Computed values

According to DFT-PBE, Si-site Ga in orthorhombic tridymite (silicon(IV) oxide) in C222₁, #20 (doped with 25% gallium) has a lattice parameter a of 5.193 Å, a unit cell dimension b of 8.939 Å, a c of 8.762 Å, an avg. dopant–NN distance (4 neighbors) of 1.836 Å and a change in cell volume per atom of 7.637 %. At the DFT-PBE level, Nb substituting for Mo in TaMoCo6 in P4/mmm (1 in 4) shows a lattice parameter a of 3.614 Å, a c of 7.229 Å, an avg. dopant–NN distance (12 neighbors) of 2.562 Å and a change in cell volume per atom of 0.334 %. At the DFT-r2SCAN level, a rock-salt scandium monosulphide(1 1 0) slab (10.9 Å thick film) (remark: doubtful: it includes the strain energy of another functional's geometry) shows a specific surface energy of 1.04 J m-2. At the DFT-r2SCAN level, Al-site Ge in A15 triniobium aluminide in Pm3̄n, #223 (sublattice concentration 1/8) shows an electronic DOS in a window of about ±0.4 eV centered on the Fermi energy of 1.176 states/eV per atom.